formula  symmetry  case  functional  remark  result
Nb$_3$B$_4$  Immm  -  LAK  not checked against measurements  ballistic conductance per area (across the (001) plane) 0.613 ×10¹⁵ S/m²; ballistic conductance per area (across the (100) plane) 0.804 ×10¹⁵ S/m²; ballistic conductance per area (across the (010) plane) 0.711 ×10¹⁵ S/m²; ballistic conductance per area (across the (110) plane) 0.721 ×10¹⁵ S/m²; ballistic conductance per area (across the (101) plane) 0.797 ×10¹⁵ S/m²; ballistic conductance per area (across the (011) plane) 0.706 ×10¹⁵ S/m²
IrTa  Pmma  -  LAK  not checked against measurements; the lattice has imaginary phonons at 295 K in one or more functionals  ballistic conductance per area (across the (111) plane) 0.962 ×10¹⁵ S/m²; ballistic conductance per area (mean over all planes) 0.838 ×10¹⁵ S/m²
Cu$_9$Mg$_2$Y  P6$_3$/mmc  r2SCAN-optimized geometry  GGA-PBEsol  -  ballistic conductance per area (across the (0001) plane) 0.751 ×10¹⁵ S/m²; ballistic conductance per area (across the (10-10) plane) 0.422 ×10¹⁵ S/m²; ballistic conductance per area (across the (11-20) plane) 0.435 ×10¹⁵ S/m²; ballistic conductance per area (across the (10-11) plane) 0.461 ×10¹⁵ S/m²
tetragonal MoB  -  -  TASK  not checked against measurements  ballistic conductance per area (across the (001) plane) 0.585 ×10¹⁵ S/m²; ballistic conductance per area (across the (100) plane) 0.777 ×10¹⁵ S/m²; ballistic conductance per area (across the (110) plane) 0.759 ×10¹⁵ S/m²; ballistic conductance per area (across the (101) plane) 0.774 ×10¹⁵ S/m²; ballistic conductance per area (across the (111) plane) 0.757 ×10¹⁵ S/m²; ballistic conductance per area (mean over all planes) 0.719 ×10¹⁵ S/m²
Ca2Pt2Cd  Immm  -  r²SCAN  not checked against measurements  ballistic conductance per area (across the (001) plane) 0.362 ×10¹⁵ S/m²; ballistic conductance per area (across the (100) plane) 0.569 ×10¹⁵ S/m²; ballistic conductance per area (across the (010) plane) 0.537 ×10¹⁵ S/m²; ballistic conductance per area (across the (110) plane) 0.574 ×10¹⁵ S/m²; ballistic conductance per area (across the (101) plane) 0.565 ×10¹⁵ S/m²; ballistic conductance per area (across the (011) plane) 0.500 ×10¹⁵ S/m²
Pt3Ge2  Cmcm  -  GGA-PBEsol  not checked against measurements; the lattice has imaginary phonons at 295 K in one or more functionals  ballistic conductance per area (across the (001) plane) 0.519 ×10¹⁵ S/m²; ballistic conductance per area (across the (100) plane) 0.747 ×10¹⁵ S/m²; ballistic conductance per area (across the (010) plane) 0.492 ×10¹⁵ S/m²; ballistic conductance per area (across the (110) plane) 0.726 ×10¹⁵ S/m²; ballistic conductance per area (across the (101) plane) 0.700 ×10¹⁵ S/m²; ballistic conductance per area (across the (011) plane) 0.507 ×10¹⁵ S/m²
SnCuCa  Imm2  r2SCAN cell and atomic positions, with b > c > a  GGA-PBEsol  -  ballistic conductance per area (across the (111) plane) 0.347 ×10¹⁵ S/m²